compound; symmetry; method; shear elastic modulus [GPa]; E-modulus [GPa]
InGa2N3; Cmc21; r²SCAN+rVV10; 89; 228
HgV2O6; C2/m; DFT (r2SCAN); 22; 51
Bi2Mg7Si2; R-3m; DFT (r2SCAN); 31; 78
TiRuIrAl; F-43m; DFT (r2SCAN); 149; 372
TiZr; P-6m2; DFT (r2SCAN); 42; 111
InPSe2S2; P-4; r²SCAN+rVV10; 14; 35
Mn3Fe4Co8Ga; Pm-3m; DFT (r2SCAN); 119; 297
N4Nb3Ta; P-6m2; DFT (r2SCAN); 235; 573
CsI8In4La; P1; r²SCAN+rVV10; 6; 16
AlB2MoO6; R-3; r²SCAN+U; 117; 297
delafossite CuGaO2; R-3m; r²SCAN+U+rVV10; 63; 168
Al2Ba3Sb4; Fdd2; DFT (r2SCAN); 18; 46
Li5Ta3O10; P-1; DFT (r2SCAN); 48; 123
AlLa4O12Sc3; P2_1/c; DFT (r2SCAN); 91; 231
CuSiTa; P-62m; DFT (r2SCAN); 65; 175
As2SO8; Cc; r²SCAN+rVV10; 93; 220